DFT results

formula  space group  system  theory  calculated band-gap energy [eV]
Al8AsP3Sb4  R3m  uniaxial strain ∥ [11-20]: +3%, transverse dimensions constant  HSE06@PBE  0.82
LaYO3  P3m1  -3.6% biaxial strain in the (0001) plane  HSE06@PBE  6.00
ZrPtS4  P2/m  +1.5% isotropic strain within the (100) plane  r2SCAN  0.85
PtPdAuCd  P2/m  -  WC  0.00
GaAlB2N4  Cm  -  HSE06@PBE  5.45
Co4HfZrSi4  C2/m  -1.6% isotropic strain within the (001) plane  PBEsol  0.00
W2TiIrO8  Cmm2  -  r2SCAN  0.00
TiIrSi4  Amm2  -  rSCAN  0.00